DFT results

We ran rev-vdW-DF2 on adsorbed CO on Al/Ni-terminated NiAl(110) and found that its smallest bond length between C of the adsorbate and Ni of the surface is 1.77 Å and its C–O bond length in the adsorbate is 1.16 Å. We ran rev-vdW-DF2 on CH3NCC(CH2)O adsorbed on Ni-terminated δ-Ni2Si(100) (axes b < a < c) and found that its smallest bond length between C of the adsorbate and Ni of the surface is 1.91 Å, its smallest bond length between O of the adsorbate and Si of the surface is 1.77 Å, its smallest bond length between N of the adsorbate and Si of the surface is 1.84 Å, its smallest bond length between N of the adsorbate and Ni of the surface is 2.11 Å, its longest intra-adsorbate C-C bond length is 1.47 Å and its C–O bond length in the adsorbate is 1.39 Å. When CH₃NHCHCH₂/Ni(111) is calculated with rev-vdW-DF2, the smallest bond length between C of the adsorbate and Ni of the surface is 2.02 Å, the smallest bond length between N of the adsorbate and Ni of the surface is 2.01 Å, the d(C–C) in the adsorbate is 1.42 Å and the longest C–N bond in the adsorbed species is 1.48 Å.